Crystal & Space group & System & Functional & Surface formation energy [J/m2] \\
\hline
Zr3AlO & Pm-3m & (110) surface & PBEsol & 1.74 \\